1. Ti5C2N3 in R-3m: r2SCAN meta-GGA density of electronic states g(E) within roughly 0.2 eV on either side of the Fermi level 0.312 states/eV per atom
2. CdZnO2 in P-6m2, on the lattice of MgZnO2: DFT (PBE) density of electronic states g(E) within roughly 0.2 eV on either side of the Fermi level 0.021 states/eV per atom
3. Co3 Pt1 S2 Si1 in R-3m, rhombohedral, under 5 GPa: DFT (PBE) density of electronic states g(E) within roughly 0.2 eV on either side of the Fermi level 0.773 states/eV per atom, spin polarization around the Fermi energy 11.52 %, maximum spin magnetic moment on a single atom 0.669 μB
4. delta-TiN, (001) biaxial strain, ε∥ = +3%, ε⊥ = 0: DFT (PBE) density of electronic states g(E) within roughly 0.2 eV on either side of the Fermi level 0.464 states/eV per atom, average Fermi velocity 6.544 10⁵ m/s, strain energy 34.30 meV atom⁻¹, average in-plane normal stress (+ tensile, − compressive) 17.53 GPa
5. Bi1 Co1 O3 in P4mm, tetragonal, under 5 GPa: DFT (PBE) (remark: doubtful) density of electronic states g(E) within roughly 0.2 eV on either side of the Fermi level 0.334 states/eV per atom
6. Mo1 Re1 S2 Se2 in P-6m2, hexagonal, under uniaxial strain of -0.5% in the [1-100] direction: r2SCAN+D3(BJ) density of electronic states g(E) within roughly 0.2 eV on either side of the Fermi level 0.369 states/eV per atom
7. Cu3 Ge1 in P-6m2, hexagonal: DFT (PBEsol) density of electronic states g(E) within roughly 0.2 eV on either side of the Fermi level 0.312 states/eV per atom
8. Pt1 S2 Te2 Zr1, atomically thin sheet: DFT (PBE) density of electronic states g(E) within roughly 0.2 eV on either side of the Fermi level 0.295 states/eV per atom
9. Ni1 Zn1 Zr6 in Pm-3, cubic: DFT (PBEsol) density of electronic states g(E) within roughly 0.2 eV on either side of the Fermi level 1.288 states/eV per atom
10. Cd2 K1 La1 O4 in P4/mmm, tetragonal, under uniaxial strain of +1% in the [100] direction, other dimensions fixed: DFT (PBEsol) density of electronic states g(E) within roughly 0.2 eV on either side of the Fermi level 0.091 states/eV per atom, strain energy 0.735 meV atom⁻¹, axial stress under uniaxial loading (tensile positive) 1.766 GPa
11. Al3 B5 C1 in Amm2, orthorhombic, (001) in-plane biaxial strain of +3%: DFT-LDA density of electronic states g(E) within roughly 0.2 eV on either side of the Fermi level 0.183 states/eV per atom
12. Ag2 Ba1 Pb1 in R-3m, rhombohedral, under uniaxial strain of -2% in the [0001] direction: DFT (PBE) density of electronic states g(E) within roughly 0.2 eV on either side of the Fermi level 0.308 states/eV per atom, average Fermi velocity 6.953 10⁵ m/s, axial stress under uniaxial loading (tensile positive) -0.672 GPa
13. ThPt2Si2 in I4/mmm, -2.4% biaxial strain in the (100) plane: DFT-LDA density of electronic states g(E) within roughly 0.2 eV on either side of the Fermi level 0.462 states/eV per atom
14. Mo1 Re1 Se4, atomically thin sheet: DFT (PBE) density of electronic states g(E) within roughly 0.2 eV on either side of the Fermi level 0.425 states/eV per atom
15. hexagonal perovskite BaVS3: DFT (PBE) density of electronic states g(E) within roughly 0.2 eV on either side of the Fermi level 0.660 states/eV per atom, spin polarization around the Fermi energy 81.68 %, maximum spin magnetic moment on a single atom 0.777 μB
16. Pt3 V1 in Pm-3m, cubic, in the unit cell of VZn3: DFT-LDA density of electronic states g(E) within roughly 0.2 eV on either side of the Fermi level 1.030 states/eV per atom, average Fermi velocity 2.787 10⁵ m/s, spin polarization around the Fermi energy 73.28 %, maximum spin magnetic moment on a single atom 1.390 μB [observed: unstrained Pt3 V1 (phase not stated): ordered moment 1 μB (for V, 1.7 K, atomically ordered)]
17. Fe1 Ni1 Pd1 Pt1 in Pmmm, orthorhombic, (010) in-plane biaxial strain of -3.6%: BLYP density of electronic states g(E) within roughly 0.2 eV on either side of the Fermi level 1.008 states/eV per atom, average Fermi velocity 2.882 10⁵ m/s, spin polarization around the Fermi energy -56.48 %, maximum spin magnetic moment on a single atom 3.081 μB
18. Ag1 Co1 V1 in Imm2, orthorhombic, (001) in-plane biaxial strain of +1.5%: LAK (remark: doubtful) density of electronic states g(E) within roughly 0.2 eV on either side of the Fermi level 0.878 states/eV per atom, average Fermi velocity 1.957 10⁵ m/s
19. Co1 Hf1 Ni1 Si2 in I-4m2, tetragonal, (100) in-plane biaxial strain of -1.5%: DFT (PBE) density of electronic states g(E) within roughly 0.2 eV on either side of the Fermi level 0.527 states/eV per atom, spin polarization around the Fermi energy 2.20 %, maximum spin magnetic moment on a single atom 0.570 μB
20. Mo1 Si4 Ta2 Ti1 in Pmm2, orthorhombic: r2SCAN meta-GGA density of electronic states g(E) within roughly 0.2 eV on either side of the Fermi level 0.405 states/eV per atom
21. Al1 Na1 Si1 in P4/nmm, tetragonal, under uniaxial strain of +0.75% in the [001] direction: DFT (PBEsol) density of electronic states g(E) within roughly 0.2 eV on either side of the Fermi level 0.143 states/eV per atom
22. body-centered cubic Rb: r2SCAN meta-GGA density of electronic states g(E) within roughly 0.2 eV on either side of the Fermi level 0.826 states/eV per atom, average Fermi velocity 8.178 10⁵ m/s
23. Ca6 Ge1 N2 Si1 in Fm-3m, cubic: SCAN density of electronic states g(E) within roughly 0.2 eV on either side of the Fermi level 0.768 states/eV per atom
24. Co1 Cu1 Ni1 Pt1 in P4mm, tetragonal, in the unit cell of CoPtPdNi: DFT (PBEsol) density of electronic states g(E) within roughly 0.2 eV on either side of the Fermi level 1.102 states/eV per atom, average Fermi velocity 2.824 10⁵ m/s, spin polarization around the Fermi energy -58.94 %, maximum spin magnetic moment on a single atom 1.849 μB